[DFT-PBEsol] tetragonal Hf2AgIn (P4/mmm): calculated VBM–CBM gap = 0.00 eV
[DFT-PBEsol] orthorhombic BaSrCuAs2 (Cmc2_1), [001], [010] shear strain component = +3%: density of states within about 0.2 eV of the Fermi energy = 0.610 states/eV per atom, energy difference ΔE with respect to the unstrained lattice = 1.439 meV atom⁻¹, shear stress τ = 0.583 GPa
[PET-OMAD-S+D3(BJ) (machine-learned potential)] trigonal MgHgZnS3 (P3m1): VRH shear modulus G = 19.13 GPa, Young's modulus E in the Hill approximation = 52.37 GPa, single-crystal elastic constant C11 = 96.09 GPa, single-crystal elastic constant C12 = 53.19 GPa, single-crystal elastic constant C13 = 47.88 GPa, single-crystal elastic constant C33 = 110.3 GPa
[EAM (force field)] tetragonal Ti3MoWAl (I4/mmm) (remark: doubtful: it relaxed to a cell whose proportions differ from the given one's by over 8%): VRH shear modulus G = 56.60 GPa, Young's modulus E in the Hill approximation = 150.0 GPa, highest Γ-point phonon frequency of the simulation cell = 286.1 cm⁻¹, ΔH_mix relative to Ti3Mo2Al (P4/mmm) and Ti3W2Al (P4/mmm) = 0.251 meV atom⁻¹, polycrystalline Poisson's ratio ν (Hill average) = 0.325, longitudinal sound velocity vl (polycrystalline) = 5.447 km/s